LaAuIn (P-62m); WC; DOS near EF (about ±0.2 eV): 0.501 states/eV per atom
monoclinic Sr2RuSnO6 (C2/m); PBEsol; DOS near EF (about ±0.2 eV): 0.500 states/eV per atom; spin polarization around the Fermi energy: -99.47 %; maximum atom-resolved spin moment: 1.379 μB
hexagonal TiNbAlC (P-6m2), -0.8% (0001) biaxial strain; rSCAN; DOS near EF (about ±0.2 eV): 0.319 states/eV per atom
ZrSnTe4, 2D sheet; PBE; DOS near EF (about ±0.2 eV): 0.343 states/eV per atom
tetragonal PtCu (P4/mmm), at p = 9 GPa; WC; DOS near EF (about ±0.2 eV): 0.888 states/eV per atom; average band velocity magnitude at EF: 4.015 10⁵ m/s
cubic Ca3Pb (Pm-3m), ε_biax = +2% in the (110) plane, all other strains zero; PBEsol (remark: doubtful: the average over energy may be far from the value at the Fermi level itself, and can even change the other way); DOS near EF (about ±0.2 eV): 0.757 states/eV per atom; average band velocity magnitude at EF: 1.679 10⁵ m/s
tetragonal Ag6PAs (P4/mmm); PBEsol; DOS near EF (about ±0.2 eV): 0.323 states/eV per atom
Al2PN (P-4m2); PBE (remark: doubtful); DOS near EF (about ±0.2 eV): 0.082 states/eV per atom
CoAgCu6 (P4/mmm); PBEsol (remark: doubtful); DOS near EF (about ±0.2 eV): 0.601 states/eV per atom; spin polarization around the Fermi energy: -57.77 %
trigonal Hg2Sb2Te5 (P-3m1); r2SCAN+rVV10 (remark: doubtful); DOS near EF (about ±0.2 eV): 0.206 states/eV per atom
orthorhombic CoNi3O4 (Cmmm), uniaxial strain ε = +2% along [001]; AM05; DOS near EF (about ±0.2 eV): 1.452 states/eV per atom; spin polarization around the Fermi energy: -52.61 %; maximum atom-resolved spin moment: 2.472 μB
CoTiNi2Ge4 (Pm), +2% biaxial strain in the (100) plane; PBE+SOC; DOS near EF (about ±0.2 eV): 0.524 states/eV per atom